Computed values

According to r2SCAN+rVV10, a single tin adatom on a bare InAs(110) surface (remark: this method missed its lab check on metal adatoms; the adatom is metastable, as it's lower once it enters or rearranges the surface) has an E_ads (vs. isolated atom, negative = bound) of -2.517 eV. At the HSE06 hybrid DFT level, the Va_O–Zr_Si complex in α-quartz silicon dioxide in P3221 (net spin 1 μB at charge +1 and 0 μB at charge 0) (remark: one charge is never the lowest (negative U); such energies were too low in their lab check) shows a vertical PL energy, conduction band electron captured by the defect at q = +1 of 3.55 eV, a vertical optical transition energy for electron ionization at q = 0 of 6.54 eV, a vertical emission energy for radiative capture of a hole by the defect in charge state 0 of 1.28 eV and a vertical hole photoionization energy of the defect in charge state +1 of 4.27 eV. At the rev-vdW-DF2 level, solid Lu(C10H10F7O2)3(phen) (C10H10F7O2 has SMILES CC(C)(C)C(=O)C=C([O-])C(F)(F)C(F)(F)C(F)(F)F) (molecular crystal, space group P21/c, 4 formula units per primitive cell, hypothetical packing copied from the Dy analogue) shows an average Lu-O bond distance of 2.261 Å, an average Lu-N bond distance of 2.513 Å, a closest approach of carbon and hydrogen atoms in different molecules of 2.76 Å, a closest approach of fluorine and hydrogen atoms in different molecules of 2.48 Å and a shortest intermolecular carbon–carbon contact distance of 3.41 Å. At the r2SCAN meta-GGA level, an O vacancy holding one H (charge -1; with two electrons trapped on metals) in amorphous 2:1:1 indium-gallium-zinc oxide (remark: not checked against measurements; a learned potential made the glass; with the core hole its sign may differ; most sites may ionize in a larger cell; some sites aren't minima in HSE06; some sites include a lasting rearrangement of the glass; most sites are probably less stable than at charge +1) shows a site-to-site 1σ variation in the initial-state O 1s CLS for 34 sites, each an average over O within 4 Å of the defect, relative to the same atoms without the defect of 0.09 eV. According to rev-vdW-DF2//r2SCAN+rVV10, the etch step (*Ge)GeCl3 + HF(g) → *GeH + GeCl3F(g) (HF breaking the last Ge-Ge back bond; once the site has reacted with 2 Cl2) on Cl-terminated Ge(100)-(2×1) (one Cl per dimer atom) (1.28 nm² cell) (remark: not checked against measurements; includes the strain of a crowded layer; may include the relief of strain in an etched pit) has an E(separated products) − E(separated reactants) of -1.02 eV. At the ωB97M-V//ωB97X-D3(BJ) level, the gas-phase dissociation TiCl3(hmds)⁺ → TiCl2(hmds) + Cl⁺ (hmds: bis(trimethylsilyl)amido) (remark: not checked against measurements) shows a dissociation energy D_0 of 7.85 eV. At the r2SCAN ΔSCF on HSE06 geometries level, a Zr atom (bonded to 6 O at 2.03 to 2.28 Å and 1 H at 2.05 Å; bonded to the added H; 5.0 Å into the amorphous Hf0.5Zr0.5O2 from the SiO2/Hf0.5Zr0.5O2 interface nearest the channel's upper face) at interstitial H (charge -1; 4.7 Å into the amorphous Hf0.5Zr0.5O2 from the SiO2/Hf0.5Zr0.5O2 interface nearest the channel's lower face) in a stack of Si(001)/SiO2/Hf0.5Zr0.5O2 stack (remark: atoms' shifts narrowly missed their lab check; one small model of the interface; without the defect, a final state kept from drawing electrons into an empty level; a final state kept from drawing electrons into an empty level) shows a change in the same atom's Zr 3d binding energy on introducing the defect of -0.36 eV. According to r2SCAN meta-GGA, the Va_O–Va_Hf complex in monoclinic hafnium dioxide in P21/c (on the O site with 3 Hf neighbours at a mean 2.08 Å, net spin 0 μB at charge 0 and 1 μB at charge -1, in a metastable form at charge 0) (remark: one charge is never the lowest (negative U); the carrier changes its orbital on the way; one vibration describes it poorly; from an extrapolated curve; such barriers missed their lab check, and real ones can be far lower) has a classical barrier for electron capture at charge state 0 (configuration-coordinate diagram) of 0.05 eV and an electron capture barrier from Marcus theory (initial charge state 0) of 0.00 eV. According to HSE06 on r2SCAN geometries, an O atom (bonded to 2 In and 2 Zn; 2.72 Å from the defect) at an O vacancy (charge +2; the missing O was bonded to 1 In and 2 Zn; nearest metals Zn at 1.9 Å, Zn at 2.2 Å, Zn at 2.6 Å, In at 3.0 Å and In at 3.4 Å) in amorphous In-Ga-Zn oxide (In:Ga:Zn = 1:1:4) (remark: such values missed their lab check; a learned potential made the glass) has a C_Q(¹⁷O) of 3.06 MHz. At the HSE06 (relaxed in HSE06) level, amorphous gallium zinc oxide (1:2 Ga:Zn) with one O replaced by Cl (at an O site originally bonded to Ga at 1.85 Å, Zn at 2.01 Å, Zn at 2.01 Å, Zn at 2.10 Å) (remark: a learned potential made the glass; not checked against measurements; one site in one model; one of its charges may have a lower form; may include the glass's own relaxation; the ion has left its site, so it's more like an interstitial near a neutral vacancy; includes a lasting rearrangement of the glass) shows a (+/-) level's depth below the conduction band minimum of -0.05 eV. At the DFT (PBEsol) level, the band of the Ga-O stretch of OH bonded to Ga (one mode per cell) at the reacting site before the step O-SiH3* + H2O → O-SiH2(OH)* + H2 (earlier: SiH3(NiPr2) binds at O-H and loses NiPr2 as HNiPr2) on amorphous InGaZnO4 with a surface OH density of 6.9 nm⁻² (1.2 nm² cell) (remark: such values missed their lab check in r2SCAN+rVV10; one small patch, and a learned potential made the glass) shows a vibrational frequency in the harmonic approximation of 594 cm^-1. According to r2SCAN meta-GGA, an O atom (bonded to 3 In at 2.08 to 2.13 Å) in amorphous 4:1:1 indium-gallium-zinc oxide (defect-free, quenched sample 5) (remark: such values missed their lab check; a learned potential made the glass) has a C_Q(¹⁷O) of 4.46 MHz and a ηQ of 0.60.